r²SCAN+rVV10 predicts that La4GeBiSe2 [P2/m] has an elastic constant (C11) of 105 GPa, an elastic constant (C12) of 33.6 GPa, an elastic constant (C13) of 45.9 GPa, an elastic constant (C22) of 111 GPa, an elastic constant (C23) of 48.5 GPa and an elastic constant (C33) of 98.0 GPa.
DFT (r2SCAN) gives Rh2Zn3Ga2 [C2/m] a states at the Fermi level per eV per atom of its element (Rh 4d) of 0.37, a states at the Fermi level per eV per atom of its element (Zn 3d) of 0.008, a states at the Fermi level per eV per atom of its element (Ga 4s) of 0.070 and a states at the Fermi level per eV per atom of its element (Ga 4p) of 0.24.
DFT (r2SCAN) predicts that Pd14AgAl [Amm2] has a magnetisation of 0.16 T and a spin polarisation at Fermi level of -59 %.
r²SCAN+rVV10 gives TlYSnBr6 [P-31c] a hole mass (in the ab plane) of 1.1 m_e and a hole mass (along c) of 0.99 m_e.
DFT (r2SCAN) gives Ta3V2Ga3 [P63/mcm] a states at Fermi level with spin-orbit coupling of 0.46 per eV per atom.
DFT (r2SCAN) gives RuAs3O9 [P-1] an electron mass (at 3° from a) of 8.7 m_e and an electron mass (at 8° from [011]) of 22 m_e.
r²SCAN+rVV10 predicts that Sr2BiGaTe5 [Cmc21] has a volume of 33.4 Å³/atom.
hybrid DFT (HSE06) predicts that RuO2 [Pbcn] has a sizes of the largest moments within atomic spheres (Ru) of 1.10 μB.